At the r2SCAN+D3(BJ) level, In3B5N8 in P3m1, no. 156 shows a crystal density of 4.669 g/cm^3, an average nearest-neighbor distance ⟨dNN⟩ of 1.798 Å, a unit-cell parameter a of 2.642 Å, a c of 30.03 Å and a mean distance between the In site and its first-shell neighbors of 2.268 Å.